Calculated properties

gas-phase reaction CoCl2(tmeda) → CoCl2 + tmeda, tmeda: tetramethylethylenediamine by CCSD(T)//PBE0-D3(BJ) (remark: not checked against measurements) => bond strength as the dissociation enthalpy at T = 298 K 244.2 kJ mol⁻¹
amorphous porous organosilicate (SiCOH) with a 2:3 molar ratio of methyl groups to silicon (Si27C18O45H54 structural model), one HCl molecule, at the bottleneck of one simulation cell, centered 2.63 Å from the nearest atom of the unperturbed glass, shortest guest–host contact H···O 2.56 Å by r2SCAN+rVV10 (remark: not checked against measurements; the glass is a bond-switching model; a lower path may be missing) => energy barrier for permeation from the gas phase to the highest saddle point on the most favourable path through the glass -0.21 eV, migration energy E_m (deepest site to the peak of the lowest-barrier path across the glass) 0.18 eV, ZPE correction to the permeation barrier 0.03 eV
CH3NH2(ads) → CH3(ads) + NH2(ads) on Ir(111) by rev-vdW-DF2 (remark: a stray imaginary mode, so a lower structure may lie near) => length of the breaking C-N bond in the transition state 1.93 angstrom, rigid-slab imaginary frequency at the first-order saddle point, given as a positive number 678 1/cm, q_ads(TS), net Bader charge 0.09 e, ZPE difference between transition state and initial state -0.14 eV
a-GaZnO (Ga:Zn = 1:1), Zn atom (bonded to 4 O; 3.70 Å from the defect) at an O vacancy holding two H (charge +2; as one H on metal and a hydroxyl; the missing O was bonded to 2 Ga and 1 Zn; nearest metals Ga at 1.7 Å, Ga at 2.1 Å, Zn at 2.2 Å, Zn at 3.3 Å and Zn at 3.5 Å) by r²SCAN (remark: such values missed their lab check; a learned potential made the glass) => ⁶⁷Zn quadrupolar coupling constant C_Q 23.8 MHz, η (EFG) 0.73